amorphous phase of Al$_2$SiO$_5$, one He atom, in the ring of 3 Al, 2 Si and 5 O forming one cell's limiting constriction, whose centre lies 1.78 Å from the nearest atom of the undistorted network, shortest contact 2.06 Å for He···O by r²SCAN on r²SCAN+rVV10 geometries (remark: not checked against measurements; a learned potential made the glass; counted from a lower form of the glass) -> E$_{TS}$ − E$_{min}$ for diffusion (TS: highest point of the easiest path through the glass, min: lowest-energy site) 1.01 eV
amorphous SiCN:H dielectric whose H atomic fraction is 21% (represented by Si$_{46}$N$_{32}$C$_{26}$H$_{28}$), one CO molecule by r²SCAN on r²SCAN+rVV10 geometries (remark: not checked against measurements; the glass is a bond-switching model; for the intact gas, which may also react with the glass; may be too low, as a cell with no path isn't counted; in some cells the gas reacts beyond the saddle, or counted from a lower form of the glass) -> median percolation barrier for diffusion through 3 glass cells, each measured from its deepest site 1.73 eV
a-SiBCN containing 8 at.% H (Si$_{28}$B$_{24}$N$_{54}$C$_8$H$_{10}$ cell), one N2 molecule, passing through a ring of 8 Si, 3 B and 11 N at one cell's bottleneck, centered 1.91 Å from the nearest atom of the glass before gas insertion, closest approach N to H 2.21 Å by r²SCAN+rVV10 (remark: not checked against measurements; the glass is a bond-switching model; for the intact gas, which may also react with the glass; counted from a lower form of the glass) -> E$_{TS}$ − E$_{min}$ for diffusion (TS: highest point of the easiest path through the glass, min: lowest-energy site) 1.51 eV
amorphous phase of AlN, one Ne atom, bottleneck in one glass cell, ring composition 4 Al + 4 N, center-to-nearest-atom distance 1.85 Å in the unperturbed host, shortest contact r(Ne···Al) = 1.99 Å by PBE0-D3(BJ) on r²SCAN+rVV10 geometries (remark: not checked against measurements; a learned potential made the glass; bonds of the glass change; counted from a lower form of the glass) -> E$_{TS}$ − E$_{min}$ for diffusion (TS: highest point of the easiest path through the glass, min: lowest-energy site) 2.78 eV
amorphous phase of Si$_2$N$_2$O, one Kr atom, guest in the ring of 6 Si, 3 N and 3 O forming one cell's bottleneck, centered 1.46 Å from the nearest atom of the guest-free glass, with a closest Kr–Si contact of 2.24 Å by PBE0-D3(BJ) on r²SCAN+rVV10 geometries (remark: not checked against measurements; a learned potential made the glass; bonds of the glass change; counted from a lower form of the glass) -> E$_{TS}$ − E$_{min}$ for diffusion (TS: highest point of the easiest path through the glass, min: lowest-energy site) 6.89 eV
organosilicate glass (SiCOH) with 25% of the bridging O atoms replaced by CH$_2$ (Si$_{32}$C$_{16}$O$_{48}$H$_{32}$ supercell), one NO molecule by rev-vdW-DF2 on r²SCAN+rVV10 geometries (remark: not checked against measurements; the glass is a bond-switching model; the search can miss sites where the gas takes an electron or reacts; in some cells a lower site may be missing) -> median percolation barrier for diffusion through 5 glass cells, each measured from its deepest site 0.75 eV
methylated silica glass (SiCOH) with three Si atoms per methyl group (simulation cell Si$_{30}$C$_{10}$O$_{55}$H$_{30}$), one NO molecule by rev-vdW-DF2 on r²SCAN+rVV10 geometries (remark: not checked against measurements; the glass is a bond-switching model; the search can miss sites where the gas takes an electron or reacts; in some cells the gas only turns or shifts at the saddle, or the top is approximate, as no saddle converged, or the barrier is only a lower bound for its path, or a lower site may be missing) -> median percolation barrier for diffusion through 5 glass cells, each measured from its deepest site 0.64 eV